Computed values

* Li8GeO6 (R-3), +1.6% biaxial strain in (0001), no Poisson relaxation: DFT-PBE (remark: doubtful) hole mass (harmonic mean over directions) 1.373 m_e
* InSc3N4 (P-6m2), +0.75% shear strain between [11-20] and [0001]: DFT-PBE calculated band gap 1.2 eV
* In3BN4 (Pm): revPBE (remark: doubtful: the gap is so narrow that the bands may be inverted) hole mass (harmonic mean over directions) 0.114 m_e
* wurtzite boron monophosphide (P6_3mc), under 2.5 GPa: HSE06@PBE calculated band gap 1.5 eV [lab value: BP (adamantine, F-43m) at ambient pressure: band gap 2.0 eV (300 K)]
* elemental silicon (Si) (I-43m): HSE06@PBE calculated band gap 1.9 eV [lab value: Si (diamond-type): band gap 1.1 eV (indirect)]
* YReSi (P4/nmm): RPBE (remark: doubtful: it includes the strain energy of another functional's geometry) energy of formation -0.5 eV per atom
* Ag2SnBr6 (Fm-3m): DFT-PBE lowest optical phonon at the zone centre (negative if imaginary) -81.78 cm⁻¹
* AuCu5Cl6 (R3): PET-OMat-S (machine-learned potential) volume 21 Å³ per atom
* ordered Hf0.5Zr0.5O2 (P-4m2): DFT-PBEsol lowest optical phonon at the zone centre (negative if imaginary) 98.33 cm⁻¹, mean electronic relative permittivity 5.365, long-wavelength refractive index (mean over directions) 2.316, birefringence (extraordinary less ordinary index) -0.115
* Hf3NbO8 (Pmm2), -2.25% strain applied along the [001] axis: DFT-PBE energy relative to the unstrained cell 4.957 meV/atom, uniaxial stress, positive in tension -6.226 GPa
* Ga4Al2N5P (P3m1): DFT-PBEsol (remark: doubtful: it includes the strain energy of another functional's geometry) energy of formation -0.7 eV per atom
* VTa3Si4 (Pmmm): PET-OMat-S (machine-learned potential) volume 15 Å³ per atom